## half-Heusler ErPdBi
HSE06 hybrid DFT results
theoretical band gap: 0.00 eV

## triclinic RbCdInI₅Br (P1, #1)
r2SCAN meta-GGA results
theoretical band gap: 2.18 eV

## tetragonal ZrTi₂In₅ (I4/mmm, #139)
DFT (PBEsol) results
theoretical band gap: 0.00 eV

## monoclinic Sr₅Ga₂ (100) (C2/c, #15), film 9.0 angstroms in thickness
HSE06 hybrid DFT results
theoretical band gap: 0.00 eV

## monoclinic CaMg₅Se₆ (010) (C2/m, #12), film 17.6 angstroms in thickness
HSE06 hybrid DFT results
theoretical band gap: 1.87 eV

## Al2SnTe (I-42d)
DD-r²SCANH results
theoretical band gap: 1.68 eV

## cubic CuSn₂ (111) (Fm3̄m, #225), film 18.5 angstroms in thickness
HSE06 hybrid DFT results
theoretical band gap: 0.00 eV

## orthorhombic MnV₂WO₈ (Cmmm, #65)
HSE06 hybrid DFT results
theoretical band gap: 0.00 eV